crystal  case  method  remark  E_seg at the most stable site vs. the same site type in bulk CoSi2 (negative if bound) [eV]
interstitial F at the Σ5 (310)[001] symmetric tilt grain boundary in fluorite CoSi2  solute coverage of 1.12 nm⁻²  r²SCAN  not checked against measurements; a lower structure may exist  -1.48